Computed values

Formula, Space group, Functional, Result
Ru3Zn2Si, P2/m, DFT (r2SCAN), DOS within ~0.4 eV of EF 0.899 states/eV per atom
orthorhombic Mo₂PtRh, Cmmm, MS-PBEl, heat of formation -0.29 eV atom⁻¹